Calculated properties

[MS-PBEl] tetragonal BiScSe [P4/nmm], neutral hydrogen interstitial (H_i), supercell size: 24 atoms, reference: pure elements (remark: doubtful: it includes the strain energy of another functional's geometry): E_f = 0.38 eV
[DFT-LDA] cubic ZnNi4U [F-43m], neutral uranium vacancy defect (Vac_U), supercell size: 24 atoms, reference: pure elements: E_f = 2.31 eV
[PET-OMat-S (machine-learned potential)] ScHfPd6 [P63/mmc], neutral Sc-on-Pd antisite (site 2 of 2), 32-atom cell, from the pure elements: E_f = 0.59 eV
[r2SCAN meta-GGA] Ca2RhIr3Sn4 [P-4m2], neutral Sn vacancy (site 2 of 3), 30-atom cell, from the pure elements: E_f = 2.44 eV
[DFT (PBEsol)] tetragonal Pd5LaCaAs2 [P4/mmm], neutral arsenic interstitial (As_i), supercell size: 36 atoms, reference: pure elements: E_f = 1.92 eV
[DFT (PBEsol)] monoclinic Cd2K2STe2 [C2/m], neutral oxygen interstitial (O_i), supercell size: 28 atoms, reference: pure elements: E_f = -0.81 eV
[HSE06 hybrid DFT] orthorhombic SnAg2Ba5 [Fmmm], neutral silver vacancy defect (Vac_Ag) (site 1 of 2), supercell size: 32 atoms, reference: pure elements (remark: doubtful: it includes the strain energy of another functional's geometry): E_f = 0.86 eV
[r2SCAN meta-GGA] monoclinic In7As5Sb2 [Cm], neutral fluorine interstitial (F_i), supercell size: 42 atoms, reference: pure elements: E_f = -2.48 eV
[optB88-vdW] trigonal Al6RhGe2 [P31m], neutral rhodium antisite on the germanium site (Rh_Ge), supercell size: 54 atoms, reference: pure elements (remark: doubtful: it includes the strain energy of another functional's geometry): E_f = -2.47 eV
[PET-MAD-S 1.6 (machine-learned potential)] monoclinic IrGe2 [C2/m], neutral germanium vacancy defect (Vac_Ge) (4-fold site), 36-atom simulation cell, Ge-rich chemical potentials: E_f = 1.15 eV
[PET-OMAD-S (machine-learned potential)] triclinic HgSn3Pb2S6 [P1], neutral sulfur antisite on the tin site (S_Sn) (site 1 of 3), supercell size: 36 atoms, reference: pure elements: E_f = 1.18 eV
[HSE06 hybrid DFT] hexagonal Pb3Zr5As [P6_3/mcm], neutral lead antisite on the zirconium site (Pb_Zr) (7-fold site), supercell size: 36 atoms, reference: pure elements (remark: doubtful: it includes the strain energy of another functional's geometry): E_f = 3.12 eV
[HSE06 hybrid DFT] rhombohedral Zr2Ti4C5 [R-3m], neutral titanium antisite on the zirconium site (Ti_Zr), supercell size: 33 atoms, reference: pure elements (remark: doubtful: it includes the strain energy of another functional's geometry): E_f = 0.86 eV
[DFT (PBEsol)] In2GaAsSb2 [P-4m2], neutral In-on-As antisite, 24-atom cell, from the pure elements: E_f = 1.63 eV
[AM05] trigonal ordered Ge0.25Si0.75 [P3m1], neutral germanium vacancy defect (Vac_Ge) (site 2 of 2), 32-atom simulation cell, Ge-rich chemical potentials (remark: doubtful: it includes the strain energy of another functional's geometry): E_f = 3.27 eV
[HSE06 hybrid DFT] monoclinic MnCrY2O6 [P2_1/c], neutral yttrium vacancy defect (Vac_Y), supercell size: 40 atoms, reference: pure elements (remark: not the ground state; doubtful: it includes the strain energy of another functional's geometry): E_f = 10.59 eV
[MACE-MPA-0 (machine-learned potential)] cubic Zr3YN4 [Pm-3m], neutral nitrogen vacancy defect (Vac_N) (next to 6 Zr), supercell size: 32 atoms, reference: pure elements: E_f = 3.40 eV
[r2SCAN+SOC] tetragonal AuRh2La2 [P4/mbm], neutral lanthanum interstitial (La_i), supercell size: 30 atoms, reference: pure elements (remark: doubtful: it includes the strain energy of another functional's geometry): E_f = 1.91 eV
[r2SCAN+D3(BJ)-ATM] Pt4SSe7 [P3m1], neutral Li interstitial, 36-atom cell, from the pure elements: E_f = -1.12 eV
[r2SCAN meta-GGA] Sr2Sb2O2S3 [C2/m], neutral O interstitial, 27-atom cell, from the pure elements: E_f = -1.07 eV
[r2SCAN meta-GGA] orthorhombic ordered In0.75Ga0.25P [Pmm2], neutral phosphorus interstitial (P_i), supercell size: 32 atoms, reference: pure elements: E_f = 2.95 eV
[DFT (PBEsol)] monoclinic ordered YSc0.5Ga0.5N2 [C2/m], neutral gallium antisite on the yttrium site (Ga_Y), supercell size: 32 atoms, reference: pure elements: E_f = 3.31 eV
[r2SCAN meta-GGA] tetragonal RuCoSrGe2 [I-4m2], neutral cobalt vacancy defect (Vac_Co), supercell size: 25 atoms, reference: pure elements: E_f = 1.08 eV
[OFR2] ScIr6Si4 [P-6m2], neutral Ir vacancy (4-fold site), 33-atom cell, from the pure elements (remark: doubtful: it includes the strain energy of another functional's geometry): E_f = 1.52 eV